{"compound": "SnHfMoS6", "space_group": "P3m1", "method": "r2SCAN+rVV10", "V/N [Å^3/atom]": 21}